{"compound": "tetragonal RaNb₇O₉", "space_group": "P4/mmm", "method": "the Boltzmann equation for a metal (r2SCAN, scaled by Ziman's formula, with PBEsol's spin-orbit correction)", "electrical resistivity due to phonon scattering at 77 K in the Ziman approximation, using r2SCAN with any correction for spin-orbit interaction [μΩ cm]": 3.32}
{"compound": "tetragonal ScHf₄TaGe₄", "space_group": "P4/m", "method": "r2SCAN, with independent particles", "imaginary part of the film's refractive index at 193 nm": 2.43, "film refractive index at 193 nm": 2.15, "thickness giving an optical density (OD) of 3 at a wavelength of 193 nm [nm]": 43}
{"compound": "hexagonal barium gallate (BaGa₂O₄)", "space_group": "P6₃", "method": "HSE06, of the electrons alone, at long wavelengths", "birefringence magnitude": 0.023, "refraction index": 1.754}
{"compound": "orthorhombic Y₃AlSe₆", "space_group": "Cmc2₁", "method": "r2SCAN+rVV10", "lattice thermal conductivity along the most conductive direction at 300 K (BTE, r2SCAN) [W/mK]": 2.76}
{"compound": "monoclinic CaMg₂F₆", "space_group": "C2/m", "method": "r2SCAN, of the electrons alone, at long wavelengths", "birefringence magnitude": 0.019, "refraction index": 1.390, "lab value": "CaMg2F6 (phase not stated): refractive index 1.411 (at 589 nm, greatest principal value)"}
{"compound": "rhombohedral FeSb₃(PO₄)₆ (011̄2) surface", "space_group": "R3", "method": "r2SCAN+U", "surface energy per unit area [J/m^2]": 1.1}
{"compound": "Ti3GeO8", "space_group": "C222", "method": "r2SCAN", "lattice thermal conductivity along the most conductive direction at 300 K (BTE, r2SCAN) [W/mK]": 12.88}
{"compound": "orthorhombic LaSc₂O₄", "space_group": "Cmcm", "method": "r2SCAN", "net magnetic moment μ [Bohr magnetons per atom]": 0.0}